{"compound": "Cd2Zn5Te7", "space_group": "R3m", "system": "+0.5% biaxial strain in the (0001) plane", "method": "DFT-HSE06", "calculated smallest direct gap [eV]": 1.782}
{"compound": "tetragonal CaCl2I2Rb2", "space_group": "I4/mmm", "method": "DFT-HSE06", "calculated smallest direct gap [eV]": 5.234}
{"compound": "cubic calcium selenide (CaSe)", "space_group": "Pm-3m", "method": "DFT-HSE06", "calculated smallest direct gap [eV]": 1.573, "orientationally averaged effective hole mass (harmonic average) [m0]": 0.318, "experimental value": "CaSe (NaCl type, Fm-3m): smallest direct gap 4.9 eV (single crystal, 2 K, direct gap at X point)"}
{"compound": "cubic AgBN4Si4", "space_group": "P-43m", "method": "DFT-HSE06", "calculated smallest direct gap [eV]": 2.112, "orientationally averaged effective hole mass (harmonic average) [m0]": 1.335}
{"compound": "monoclinic Br7ClNb2", "space_group": "Cm", "method": "DFT-HSE06", "calculated smallest direct gap [eV]": 1.833}
{"compound": "orthorhombic AlAs2Ga2P", "space_group": "Imm2", "method": "GW (G0W0@HSE06)", "calculated smallest direct gap [eV]": 2.516}
{"compound": "CsSbTe2", "space_group": "R3m", "system": "+3.6% shear strain between [0001] and [11-20]", "method": "DFT-r2SCAN", "calculated smallest direct gap [eV]": 1.377}
{"compound": "monoclinic BaCd2Se4Tl2", "space_group": "C2/m", "system": "on the lattice of Cs2BaCd2Se4", "method": "B3LYP", "calculated smallest direct gap [eV]": 2.723}
{"compound": "tetragonal Br6K2LiSc", "space_group": "I4/m", "system": "+1.5% biaxial strain in the (001) plane, other dimensions held", "method": "DFT-HSE06", "calculated smallest direct gap [eV]": 4.550, "strain energy per atom [meV per atom]": 1.571, "avg. in-plane stress (+ = tension) [GPa]": 0.564}
{"compound": "cubic Ba2CdO6U", "space_group": "Fm-3m", "method": "CAM-B3LYP", "calculated smallest direct gap [eV]": 7.120}
{"compound": "tetragonal Al2Ba2O5", "space_group": "P4/mmm", "system": "at 5 GPa", "method": "PBE0", "calculated smallest direct gap [eV]": 3.386}
{"compound": "ScGe2SbTe5", "space_group": "P3m1", "method": "DFT-HSE06", "calculated smallest direct gap [eV]": 0.699}
{"compound": "tetragonal AgCuSiTe4Zn", "space_group": "I-4", "method": "DFT-HSE06", "calculated smallest direct gap [eV]": 1.005}
{"compound": "Mg2PbSe2Te", "space_group": "Cmc21", "method": "DFT-r2SCAN", "calculated smallest direct gap [eV]": 2.165}
{"compound": "MgZnHg2Te4", "space_group": "I-42m", "system": "+3% biaxial strain in the (001) plane, other dimensions held", "method": "TPSSh", "calculated smallest direct gap [eV]": 0.884}
{"compound": "cubic hafnium(IV) nitride", "space_group": "I-43d", "system": "-3% biaxial strain in the (110) plane", "method": "DFT-HSE06", "calculated smallest direct gap [eV]": 1.912, "strain energy per atom [meV per atom]": 29.75, "avg. in-plane stress (+ = tension) [GPa]": -15.22, "experimental value": "unstrained Hf3N4 (cubic (c-Hf3N4), I-43d): band gap 1.8 eV"}
{"compound": "trigonal C4HfSiZr2", "space_group": "P3m1", "method": "MN12-SX", "calculated smallest direct gap [eV]": 2.147}
{"compound": "triclinic C18H12F4", "space_group": "P-1", "method": "r2SCAN+rVV10", "calculated smallest direct gap [eV]": 1.560}
{"compound": "SrPbSn2O6", "space_group": "I-42m", "system": "+1.5% biaxial strain in the (100) plane", "method": "WC", "calculated smallest direct gap [eV]": 1.847}
{"compound": "orthorhombic F6PaRb", "space_group": "Cmme", "system": "at 2.5 GPa", "method": "DFT-r2SCAN", "calculated smallest direct gap [eV]": 4.604}
{"compound": "triclinic C17H10N5O8S4", "space_group": "P-1", "method": "DD-r2SCANH", "remark": "doubtful: the k-mesh, or the interpolation on it, may be too coarse", "calculated smallest direct gap [eV]": 1.660}
{"compound": "triclinic C14H14N4O6", "space_group": "P-1", "system": "+3% uniaxial strain along [100]", "method": "PBEsol+D3(BJ)", "calculated smallest direct gap [eV]": 1.948}
{"compound": "triclinic AlIn3O12Y4", "space_group": "P-1", "method": "evGW0@r2SCAN", "calculated smallest direct gap [eV]": 5.083}
{"compound": "monoclinic C2H8FN4O4P", "space_group": "Cc", "system": "at 3 GPa", "method": "HSE06+D3(BJ)", "calculated smallest direct gap [eV]": 6.583}
{"compound": "tetragonal Br2Cl2Cs2Mg", "space_group": "I4/mmm", "method": "optB88-vdW", "calculated smallest direct gap [eV]": 4.243}
{"compound": "rhombohedral BiFe2O6Sc", "space_group": "R3", "system": "spins alternating (0001) planes", "method": "rVV10+U", "calculated smallest direct gap [eV]": 1.985}
{"compound": "trigonal Ga2In4Se3Te3", "space_group": "P3m1", "system": "at 2 GPa", "method": "HSE06+D3", "calculated smallest direct gap [eV]": 0.957}
{"compound": "orthorhombic C4H6O2", "space_group": "Fdd2", "system": "at 2 GPa", "method": "DFT (LDA)", "calculated smallest direct gap [eV]": 4.794}
{"compound": "BaSrLaBiO6", "space_group": "Cm", "system": "on the lattice of BaSrLaTaO6", "method": "evGW0@r2SCAN", "calculated smallest direct gap [eV]": 4.722, "median optical transition energy [eV]": 10.38}
{"compound": "LiAuAl2Se4", "space_group": "I-42m", "method": "LDA (VWN)", "calculated smallest direct gap [eV]": 1.124}
{"compound": "tetragonal AuC4CuRb2", "space_group": "P4/mmm", "method": "DFT-HSE06", "calculated smallest direct gap [eV]": 3.077}
{"compound": "monoclinic CaO5S2", "space_group": "C2/c", "method": "DFT-r2SCAN", "calculated smallest direct gap [eV]": 4.351}